First-principles data

At the B2GP-PLYP-D3(BJ)//ωB97X-D3(BJ) level, gaseous W(NO)⁻ (triplet, anion of: nitrosyltungsten) (remark: the singlet is spin-contaminated, so the true gap is probably about twice this; a ground state's spin is unsure) shows a ΔE_elec(singlet − triplet) of -0.29 eV.